Simulation summary

At the harmonic transition-state theory on RPBE//rev-vdW-DF2 level, CoCl2* → CoCl* + Cl* on I-precovered, Si-terminated CoSi2(111) (6.3 I/nm²) (slab cell with a surface area of 1.12 nm²) (remark: the layer rearranges into a lower form than its reference; the layer has a lower arrangement that the search missed; the saddle has no imaginary mode on a rigid slab; counts from the reactant's rearranged layer; the top may be too high, as its layer is in a higher form than the reactant's) shows a log10 of the forward rate constant in s⁻¹ (200 °C) of 2.7, a log10 of the forward rate constant in s⁻¹ (300 °C) of 4.5 and a log10 of the forward rate constant in s⁻¹ (400 °C) of 5.8.

At the harmonic transition-state theory on optB88-vdW//rev-vdW-DF2 level, the reaction Ni(EtCp)* → Ni(cyclo[C(CHCH3)CHCHCHCH])* + H* on Al-terminated Ni2Al3(10-11) (remark: the same calculation in rev-vdW-DF2 missed its lab check on barriers) shows a log10 of the forward rate constant in s⁻¹ (200 °C) of 3.5, a log10 of the forward rate constant in s⁻¹ (300 °C) of 5.2, a log10 of the forward rate constant in s⁻¹ (400 °C) of 6.4 and a log10 of the backward rate constant in s⁻¹ (300 °C, per site at unit coverages) of 2.7.

At the harmonic transition-state theory on r2SCAN+rVV10//rev-vdW-DF2 level, the reaction HI* + O* → OH* + I* on Si/Ti-terminated Ti5Si3(0001) (remark: the same calculation in rev-vdW-DF2 missed its lab check on barriers; run without spin, with rev-vdW-DF2's change with spin added; the program warned about an electronic state; an adsorbed atom has sunk below the surface; the barrier may be far too high, as the path may not begin at the reactant's lowest pose) shows a log10 of the forward rate constant in s⁻¹ (200 °C, per site at unit coverages) of 5.8, a log10 of the forward rate constant in s⁻¹ (300 °C, per site at unit coverages) of 7.1 and a log10 of the forward rate constant in s⁻¹ (400 °C, per site at unit coverages) of 8.0.

At the harmonic transition-state theory on RPBE//rev-vdW-DF2 level, the reaction Ni(CH2CHCH2)(Cp)* → Ni(CH2CCH2)(Cp)* + H* on Ni-terminated δ-Ni2Si(100) (axes b < a < c) precovered with 22.9 Ni per nm² (1.05 nm² cell) (remark: an adsorbate's ring lies on the surface, and has nearly left its metal; an adsorbed state may be short-lived; the program warned about an electronic state; may be too fast, as any rise to the separated fragments isn't counted) shows a log10 of the forward rate constant in s⁻¹ (200 °C) of 1.9, a log10 of the forward rate constant in s⁻¹ (300 °C) of 3.9 and a log10 of the forward rate constant in s⁻¹ (400 °C) of 5.2.

At the harmonic transition-state theory on RPBE//rev-vdW-DF2 level, the dissociation of adsorbed AlHCl2 into adsorbed AlCl2 and H on the Al/Ru-terminated RuAl(110) surface shows a log10 of the forward rate constant in s⁻¹ (200 °C) of 12.5, a log10 of the forward rate constant in s⁻¹ (300 °C) of 12.7, a log10 of the forward rate constant in s⁻¹ (400 °C) of 12.8 and a log10 of the reaction probability per collision from the gas (300 °C) of 0.0.

According to harmonic transition-state theory on r2SCAN+rVV10//rev-vdW-DF2, the reaction Al(CH3CH(CH2)CH3)(Cp)* → Al(CH3CH(CH2)CH3)* + (Cp)* on Al/Rh-terminated RhAl(110) (remark: the same calculation in rev-vdW-DF2 missed its lab check on barriers; an adsorbate's ring lies on the surface, and has nearly left its metal) has a log10 of the forward rate constant in s⁻¹ (200 °C) of 9.9, a log10 of the forward rate constant in s⁻¹ (300 °C) of 10.5 and a log10 of the forward rate constant in s⁻¹ (400 °C) of 11.0.

According to harmonic transition-state theory on optB88-vdW//rev-vdW-DF2, the elementary step HCOO* + * → HCO* + O* on Ir(100) (remark: the same calculation in rev-vdW-DF2 missed its lab check on barriers) has a log10 of the forward rate constant in s⁻¹ (200 °C) of 4.8, a log10 of the forward rate constant in s⁻¹ (300 °C) of 6.1, a log10 of the forward rate constant in s⁻¹ (400 °C) of 7.0 and a log10 of the backward rate constant in s⁻¹ (300 °C, per site at unit coverages) of 7.5.

At the harmonic transition-state theory on r2SCAN+rVV10//rev-vdW-DF2 level, the reaction ZrHCp2Cl* + H* → ZrCp2Cl* + H2* on Al-terminated D023-ZrAl3(110) (remark: the same calculation in rev-vdW-DF2 missed its lab check on barriers) shows a log10 of the forward rate constant in s⁻¹ (200 °C, per site at unit coverages) of 0.2, a log10 of the forward rate constant in s⁻¹ (300 °C, per site at unit coverages) of 2.5, a log10 of the forward rate constant in s⁻¹ (400 °C, per site at unit coverages) of 4.1 and a log10 of the backward rate constant in s⁻¹ (300 °C, per site at unit coverages) of 6.1.

According to harmonic transition-state theory on r2SCAN+rVV10//rev-vdW-DF2, the reaction of adsorbed cyclo[CH(O)CH2CH2CHCHCH2CH2CH] with adsorbed O to adsorbed cyclo[CCH(O)CH2CH2CHCHCH2CH2] and OH on Rh(100) (remark: the same calculation in rev-vdW-DF2 missed its lab check on barriers) has a log10 of the forward rate constant in s⁻¹ (200 °C, per site at unit coverages) of 3.4, a log10 of the forward rate constant in s⁻¹ (300 °C, per site at unit coverages) of 5.1, a log10 of the forward rate constant in s⁻¹ (400 °C, per site at unit coverages) of 6.3 and a log10 of the backward rate constant in s⁻¹ (300 °C, per site at unit coverages) of -0.5.

According to harmonic transition-state theory on optB88-vdW//rev-vdW-DF2, the reaction Al(N(CH3)2)3* → Al(N(CH3)2)2* + N(CH3)2* on Al/Cu-terminated η2-CuAl(001) (axes b < c < a) (remark: the same calculation in rev-vdW-DF2 missed its lab check on barriers) has a log10 of the forward rate constant in s⁻¹ (200 °C) of 4.0, a log10 of the forward rate constant in s⁻¹ (300 °C) of 5.7, a log10 of the forward rate constant in s⁻¹ (400 °C) of 6.9, a log10 of the backward rate constant in s⁻¹ (300 °C, per site at unit coverages) of 4.2 and a log10 of the reaction probability per collision from the gas (300 °C) of 0.0.

According to harmonic transition-state theory on RPBE//rev-vdW-DF2, AlCl3* → AlCl2* + Cl* on Al/Sc-terminated Al3Sc(111) with 2.5 Me-amd per nm² (2.03 nm² cell, Me-amd: N,N'-dimethylacetamidinate) (remark: the layer rearranges into a higher form than its reference, and a lower one may exist; the saddle has no imaginary mode on a rigid slab; may be too fast, as any rise to the separated fragments isn't counted; the reactant is unbound in this method, so this means little) has a log10 of the forward rate constant in s⁻¹ (200 °C) of 13.0, a log10 of the forward rate constant in s⁻¹ (300 °C) of 13.1 and a log10 of the forward rate constant in s⁻¹ (400 °C) of 13.1.

According to harmonic transition-state theory on optB88-vdW//rev-vdW-DF2, the reaction TiCpCl3* + H* → TiCpCl2* + HCl* on Al-terminated Al3Ti(110) precovered with 17.1 H per nm² (1.4 nm² cell) (remark: the same calculation in rev-vdW-DF2 missed its lab check on clean surfaces' barriers; the layer rearranges into a higher form than its reference, and a lower one may exist; the search may have missed a lower arrangement of the layer; may be too fast, as any rise to the separated fragments isn't counted) has a log10 of the forward rate constant in s⁻¹ (200 °C, per site at unit coverages) of -11.0, a log10 of the forward rate constant in s⁻¹ (300 °C, per site at unit coverages) of -6.7 and a log10 of the forward rate constant in s⁻¹ (400 °C, per site at unit coverages) of -3.6.

According to harmonic transition-state theory on RPBE//rev-vdW-DF2, the reaction SiH3Cl* → SiH3* + Cl* on Si-terminated tetragonal WSi2(112) precovered with 4.8 CH3 per nm² (slab cell with a surface area of 1.24 nm²) (remark: the barrier may be too high, as the path starts above the reactants' lowest state; the surface itself rearranges; the layer rearranges into a higher form than its reference, and a lower one may exist; DFT didn't follow the whole path; the reactant is unbound in this method, so this means little) has a log10 of the forward rate constant in s⁻¹ (200 °C) of -13.1, a log10 of the forward rate constant in s⁻¹ (300 °C) of -8.8 and a log10 of the forward rate constant in s⁻¹ (400 °C) of -5.8.

According to harmonic transition-state theory on RPBE//rev-vdW-DF2, the reaction Hf(N(CH3)2)4* → Hf(CH3NCH2)(N(CH3)2)3* + H* on Si-terminated HfSi(210) (axes b < c < a) (remark: the reactant is unbound in this method, so this means little) has a log10 of the forward rate constant in s⁻¹ (200 °C) of 4.7, a log10 of the forward rate constant in s⁻¹ (300 °C) of 6.1 and a log10 of the forward rate constant in s⁻¹ (400 °C) of 7.2.

According to harmonic transition-state theory on RPBE//rev-vdW-DF2, the formation of HCOO* and H* from HCOOH* on the Ru(10-15) slab with Cp preadsorbed at a surface density of 1.8 nm⁻² (slab cell with a surface area of 1.69 nm²) has a log10 of the forward rate constant in s⁻¹ (200 °C) of 11.6, a log10 of the forward rate constant in s⁻¹ (300 °C) of 12.1, a log10 of the forward rate constant in s⁻¹ (400 °C) of 12.4 and a log10 of the backward rate constant in s⁻¹ (300 °C, per site at unit coverages) of -1.1.

According to harmonic transition-state theory on rev-vdW-DF2, hydrogen loss from adsorbed CHCHCHCHCCHCH (CHCHCHCHCCHCH* → CHCHCCHCHCHC* + H*) on the Ni/Si-terminated NiSi(010) slab with bulk axes b < a < c (remark: this method missed its lab check on barriers) has a log10 of the forward rate constant in s⁻¹ (200 °C) of 4.0, a log10 of the forward rate constant in s⁻¹ (300 °C) of 5.6 and a log10 of the forward rate constant in s⁻¹ (400 °C) of 6.7.

According to harmonic transition-state theory on rev-vdW-DF2, (CH3)3CNH2* → (CH3)3CNH* + H* on Mo(110) already carrying 2.7 × 10¹⁴ CH2CHCH2/cm² (slab cell with a surface area of 1.12 nm²) (remark: this method missed its lab check on clean surfaces' barriers; the barrier may be too high, as the path starts above the reactants' lowest state; may be too fast, as any rise to the separated fragments isn't counted) has a log10 of the forward rate constant in s⁻¹ (200 °C) of 5.5, a log10 of the forward rate constant in s⁻¹ (300 °C) of 6.8 and a log10 of the forward rate constant in s⁻¹ (400 °C) of 7.7.

At the harmonic transition-state theory on RPBE//rev-vdW-DF2 level, the bond scission of adsorbed Ni(CO)3 that gives Ni(CO)2* and CO* on the Al-terminated (100) surface of NiAl shows a log10 of the forward rate constant in s⁻¹ (200 °C) of 12.6, a log10 of the forward rate constant in s⁻¹ (300 °C) of 12.6, a log10 of the forward rate constant in s⁻¹ (400 °C) of 12.6 and a log10 of the backward rate constant in s⁻¹ (300 °C, per site at unit coverages) of 3.9.

According to harmonic transition-state theory on rev-vdW-DF2, the decomposition of Si2Cl6* to SiCl2SiCl3* + Cl* over silicon-terminated tetragonal MoSi2(112) with preadsorbed iodine (4.8 atoms/nm²) (slab cell with a surface area of 1.24 nm²) (remark: this method missed its lab check on clean surfaces' barriers; the barrier may be too high, as the path starts above the reactants' lowest state; the surface itself rearranges; the layer rearranges into a higher form than its reference, and a lower one may exist; may be too fast, as any rise to the separated fragments isn't counted) has a log10 of the forward rate constant in s⁻¹ (200 °C) of -8.2, a log10 of the forward rate constant in s⁻¹ (300 °C) of -4.7, a log10 of the forward rate constant in s⁻¹ (400 °C) of -2.3 and a log10 of the reaction probability per collision from the gas (300 °C, if the layer doesn't block it) of -18.7.

At the harmonic transition-state theory on rev-vdW-DF2 level, the reaction SiH3N(CH3)2* → SiH2N(CH3)2* + H* on Si-terminated NbSi2(10-12) precovered with 3.9 N(CH3)2 per nm² (1.53 nm² cell) (remark: this method missed its lab check on clean surfaces' barriers; an adsorbed state may be short-lived; the layer rearranges into a higher form than its reference, and a lower one may exist; getting through the layer probably has a higher barrier; no saddle, as the path falls straight to the products; may be too fast, as any rise to the separated fragments isn't counted) shows a log10 of the forward rate constant in s⁻¹ (200 °C) of 11.0, a log10 of the forward rate constant in s⁻¹ (300 °C) of 10.8 and a log10 of the forward rate constant in s⁻¹ (400 °C) of 10.6.

According to harmonic transition-state theory on RPBE//rev-vdW-DF2, TaF5* → TaF4* + F* on Ta-precovered, Si-terminated TaSi2(10-12) (17.7 Ta/nm²) (slab cell with a surface area of 1.53 nm²) (remark: an adsorbed state may be short-lived; the layer has a lower arrangement that the search missed; the surface itself rearranges; a lower path, on which other bonds change too, may exist; may be too fast, as any rise to the separated fragments isn't counted) has a log10 of the forward rate constant in s⁻¹ (200 °C) of 1.6, a log10 of the forward rate constant in s⁻¹ (300 °C) of 3.5 and a log10 of the forward rate constant in s⁻¹ (400 °C) of 4.9.

At the harmonic transition-state theory on rev-vdW-DF2 level, the reaction Ti(N(CH3)2)Cl2* → Ti(N(CH3)2)Cl* + Cl* on Si-terminated C49-TiSi2(021) (axes a < c < b) (remark: this method missed its lab check on barriers) shows a log10 of the forward rate constant in s⁻¹ (200 °C) of 10.7, a log10 of the forward rate constant in s⁻¹ (300 °C) of 10.9, a log10 of the forward rate constant in s⁻¹ (400 °C) of 11.1 and a log10 of the backward rate constant in s⁻¹ (300 °C, per site at unit coverages) of 6.3.

According to harmonic transition-state theory on r2SCAN+rVV10//rev-vdW-DF2, the loss of C2H5 from Al(C2H5)3* to give Al(C2H5)2* + C2H5* on Al-terminated θ-CuAl2(001) already covered by 6.2 C2H5 per nm² (slab cell with a surface area of 1.46 nm²) (remark: the same calculation in rev-vdW-DF2 missed its lab check on clean surfaces' barriers; the surface itself rearranges; the layer has a lower arrangement that the search missed; the layer rearranges into a higher form than its reference, and a lower one may exist; may be too fast, as any rise to the separated fragments isn't counted) has a log10 of the forward rate constant in s⁻¹ (200 °C) of -10.5, a log10 of the forward rate constant in s⁻¹ (300 °C) of -7.2 and a log10 of the forward rate constant in s⁻¹ (400 °C) of -4.9.

According to harmonic transition-state theory on r2SCAN+rVV10//rev-vdW-DF2, the SiH3N(CH3)2* → N(CH3)2* + SiH3* step on a mixed Co/Si-terminated CoSi(100) slab carrying 4.3 co-adsorbed PF3 per nm² (slab cell with a surface area of 1.17 nm²) (remark: the same calculation in rev-vdW-DF2 missed its lab check on clean surfaces' barriers; an adsorbed state may be short-lived; only an estimate, as no saddle converged; the slab's lower magnetic state isn't used; may be too fast, as any rise to the separated fragments isn't counted) has a log10 of the forward rate constant in s⁻¹ (200 °C) of -9.2, a log10 of the forward rate constant in s⁻¹ (300 °C) of -5.6 and a log10 of the forward rate constant in s⁻¹ (400 °C) of -3.2.